Computed values

* Sr2CuI6 (space group C2/m): PBEsol+SOC N(E) within ~0.2 eV of EF 0.680 states/eV per atom, maximum atom-resolved spin moment 0.140 μB, largest single-atom μ_orb (magnitude) 0.006 μB
* MgBi₂Te₄ (space group R3̄m), +2.4% shear strain between [0001] and [1-100]: GFN1-xTB (tight binding) strain energy 1.193 meV per atom, shearing stress (τ) 0.677 GPa
* Ga₃BP₃Sb (space group Amm2): PET-OMat-S (machine-learned potential) mean atomic volume 20 Å³ per atom
* PdNiGe (space group P4/nmm): HISS (remark: without LO-TO splitting) highest Γ-point phonon frequency 308 cm⁻¹
* AlBAsSb (space group Pmm2): GGA-PBEsol transverse sound velocity vt of the polycrystalline aggregate 3.178 km/s, θD from the mean sound velocity 383.8 K
* LiPd₂Au₉ (space group P3̄m1): GGA-PBEsol N(E) within ~0.4 eV of EF 0.332 states/eV per atom
* HfSnS₄ (space group P3̄m1), 2 + 2 superlattice: r2SCAN+rVV10 calculated bandgap energy 1.4 eV
* B20 PtAl, +1.6% biaxial strain in the (111) plane: r²SCAN unit-cell edge length a 4.907 angstrom, ρ_calc 12.49 g/cc, average distance from each atom to its closest neighbor 2.603 angstrom, shortest center-to-vertex distance in the Al coordination polyhedron 2.597 angstrom, longest Al–neighbour distance in the first coordination sphere 2.659 angstrom, out-of-plane strain normal to (111) -1.470 % [experiment: unstrained PtAl (cubic, P213): a = 4.85 Å; unstrained PtAl (P213): density 12.8 g/cm³ (X-ray)]
* KMg2Cd2P3 (space group R-3m), on the lattice of KMg2Cd2As3: PET-OMat-S (machine-learned potential) (remark: without LO-TO splitting) highest Γ-point phonon frequency 359 cm⁻¹
* Zr₄SiSn (space group I422): rev-vdW-DF2 N(E) within ~0.2 eV of EF 0.515 states/eV per atom
* AgSbF₆ (space group R3̄), at 12 GPa: r²SCAN low-frequency dielectric constant 6
* LaPtZn (space group P6̄m2): rev-vdW-DF2 formation energy from the elements -0.8 eV per atom